1. SrGaSn in P63/mmc, #194: r²SCAN+rVV10 net magnetization 0.00 μB per atom
2. beta-zirconium nitride iodide: optB86b-vdW net magnetization 0.00 μB per atom
3. BaMg2Hg9 in I41/amd, #141: r2SCAN meta-GGA net magnetization 0.00 μB per atom
4. Ca2CoTaO6 in P21/m, #11: r²SCAN+U net magnetization 0.00 μB per atom
5. Na in Fm-3m: r2SCAN meta-GGA net magnetization 0.00 μB per atom
6. Pt6B in C2/c, #15: r2SCAN meta-GGA net magnetization 0.00 μB per atom
7. Sr8Bi5Br in I-4, #82: r²SCAN+rVV10 net magnetization 0.00 μB per atom
8. Zn16VW7O32 in C2, #5: r²SCAN+U net magnetization 0.00 μB per atom
9. ErNiGeSi2 in Cmmm, #65: r2SCAN meta-GGA (remark: 4f moments left out) net magnetization 0.00 μB per atom
10. tetragonal barium carbodiimide: HSE06 hybrid DFT net magnetization 0.00 μB per atom
11. Tl2CN2 (thallium cyanamide) in P-1, #2: r²SCAN+rVV10 net magnetization 0.00 μB per atom
12. KHf2Te6 in Amm2: r²SCAN+rVV10 net magnetization 0.00 μB per atom
13. SmMo6Se4S4 in P1, #1: r2SCAN meta-GGA (remark: 4f moments left out; the magnetic order is undecided) net magnetization 0.00 μB per atom
14. TiW3B4 in Amm2, #38: r2SCAN meta-GGA net magnetization 0.00 μB per atom
15. B2 ScAg in Pm-3m: r2SCAN meta-GGA net magnetization 0.00 μB per atom
16. La24BiIn7O48 in Cm, #8: HSEsol net magnetization 0.00 μB per atom
17. ScMoO4 in C2/m, #12: r2SCAN meta-GGA net magnetization 0.00 μB per atom
18. HgInGaS4 in I-4: r2SCAN meta-GGA net magnetization 0.00 μB per atom
19. Ca3Ni2Sn3 in Cmcm, #63: r2SCAN meta-GGA net magnetization 0.00 μB per atom
20. MoIn31P32 in Cmm2, #35: r²SCAN+rVV10 net magnetization 0.05 μB per atom
21. Cu24Al7Pb in Imm2, #44: DFT-LDA net magnetization 0.00 μB per atom
22. NaBa4Ga2B8O18Br3 in P42nm: r2SCAN meta-GGA net magnetization 0.00 μB per atom
23. LiYSiO4 in P21/c, #14: r2SCAN meta-GGA net magnetization 0.00 μB per atom
24. Mg2Rh5ZnB2 in P4/mbm, #127: r2SCAN meta-GGA net magnetization 0.00 μB per atom